Ge4SSe3 (P21/m), sheet, 1 layer
functional: rVV10
mean distance to the nearest neighbour: 2.541 Å
height between the outermost atoms: 2.645 Å
lattice constant a: 3.948 Å
lattice constant b: 8.712 Å

Cr₃B₄ (#71)
functional: r2SCAN
computed band gap: 0.0 eV
experiment: band gap = 0 eV (metallic, no gap)

BaPd₂SnSb (#11), (010) surface, 4.7 Å film
functional: HISS
computed band gap: 0.0 eV

HfMn4As2 (P42/mnm), (100) surface, 3.5 Å film
functional: PBEsol
remark: doubtful
net moment: 0.4 μB/atom

delafossite CuInO2 (R-3m)
functional: PBEsol0
computed widest gap near the Fermi level: 2.370 eV
computed gap between filled and empty levels: 2.370 eV

ScCuGa₂ (#123), Hf-for-Sc substitution, 1 in 8
functional: PBEsol
substitution energy: 0.1 eV

CrP₂ (#12)
functional: r2SCAN+rVV10
computed band gap: 0.0 eV

MnAl (#221), (110) surface, 6.2 Å film
functional: r2SCAN
computed band gap: 0.0 eV

Mg₂CuAl, slab cut parallel to the (0001) plane, about 13 Å thick (on the ordered crystal's own axes), with Cd for the outermost Mg
functional: HLE17
density of states within about 0.2 eV of the Fermi level: 0.381 states/eV per atom

Mg₃ZnHgSTe₄ (#8)
functional: PET-MAD-S 1.6+D3(BJ) (machine-learned potential)
remark: doubtful: the cell and its end members may not have kept one structure
energy of mixing from Mg3Zn2STe4 and Mg3Hg2STe4 in the R3m structure: -3.831 meV/atom

Mg3ScNi4 (P4/mmm), (110) surface, 4.4 Å film
functional: r2SCAN
computed band gap: 0.0 eV

SrIn2O4 (Fd-3m)
functional: PBEsol
energy of formation: -2.0 eV/atom

PuCl₃ (#176), (0001) surface, 8.3 Å film
functional: LDA+U+SOC
computed band gap: 3.0 eV

La₄GeTe₃ (#65), Se-for-Te substitution (site 2 of 2), 1 in 12
functional: PET-OMat-S (machine-learned potential)
substitution energy: -0.8 eV

BaSc₂As₂ (#139), (100) surface, 4.4 Å film
functional: vdW-DF3-opt1
work function: 3.4 eV

Sc₂PtPd (#225), (110) surface, 11.5 Å film
functional: r2SCAN
density of states within about 0.2 eV of the Fermi level: 0.624 states/eV per atom